{"formula": "CoRu5W2", "sg": "Amm2", "case": "Zr replacing W (Zr_W) (site 1 of 2), 1-in-8 replacement", "xc": "r2SCAN", "mean density of states in a window of roughly ±0.4 eV centred on E_F [states/eV per atom]": 0.980}
{"formula": "Ca2MgAu4Ga3", "sg": "P-4m2", "xc": "r2SCAN", "mean density of states in a window of roughly ±0.4 eV centred on E_F [states/eV per atom]": 0.423}
{"formula": "Sr3Ca2Al5Sn", "sg": "P-6m2", "xc": "v2-sregTM", "mean density of states in a window of roughly ±0.4 eV centred on E_F [states/eV per atom]": 0.409}
{"formula": "WMoIrRh", "sg": "Pmmm", "case": "Au substituting for Rh, 1 in 8", "xc": "PBEsol", "mean density of states in a window of roughly ±0.4 eV centred on E_F [states/eV per atom]": 0.568}
{"formula": "Fe3Co5", "sg": "P3m1", "xc": "r2SCAN", "mean density of states in a window of roughly ±0.4 eV centred on E_F [states/eV per atom]": 0.856, "spin polarization near the Fermi level [%]": -69.98, "maximum local spin moment [μB]": 2.840}
{"formula": "Mo4Co4GeSi3", "sg": "C2", "xc": "PBEsol", "mean density of states in a window of roughly ±0.4 eV centred on E_F [states/eV per atom]": 0.709}
{"formula": "La2Pd5Pt", "sg": "Pbam", "case": "Co replacing Pt (Co_Pt), 1-in-4 replacement", "xc": "BEEF-vdW", "mean density of states in a window of roughly ±0.4 eV centred on E_F [states/eV per atom]": 0.345, "spin polarization near the Fermi level [%]": -26.73, "net spin magnetisation per cell [μB]": 1.666, "maximum local spin moment [μB]": 1.545}
{"formula": "Sc2Rh4Cu2B", "sg": "I4/mmm", "case": "Al substituting for B, 1 in 4", "xc": "PBEsol", "mean density of states in a window of roughly ±0.4 eV centred on E_F [states/eV per atom]": 0.392}
{"formula": "Ge3SiTi2", "sg": "C222", "case": "neutral Ge vacancy (V_Ge) (10-fold site), periodic cell with 36 atoms", "xc": "r2SCAN", "mean density of states in a window of roughly ±0.4 eV centred on E_F [states/eV per atom]": 0.444}
{"formula": "CaCrMnP2", "sg": "I-4m2", "case": "Sr replacing Ca (Sr_Ca), 1-in-5 replacement", "xc": "AM05", "mean density of states in a window of roughly ±0.4 eV centred on E_F [states/eV per atom]": 0.736, "spin polarization near the Fermi level [%]": -6.48, "net spin magnetisation per cell [μB]": 13.97, "maximum local spin moment [μB]": 1.481}
{"formula": "FeIr3", "sg": "P4/mmm", "case": "Mg replacing Ir (Mg_Ir) (site 1 of 2), 1-in-24 replacement", "xc": "PBEsol", "mean density of states in a window of roughly ±0.4 eV centred on E_F [states/eV per atom]": 1.054, "net spin magnetisation per cell [μB]": 0.000, "maximum local spin moment [μB]": 2.328}
{"formula": "AlB2Mg2Rh5", "sg": "P4/mbm", "case": "N replacing B (N_B), 1-in-8 replacement", "xc": "BEEF-vdW", "mean density of states in a window of roughly ±0.4 eV centred on E_F [states/eV per atom]": 0.275}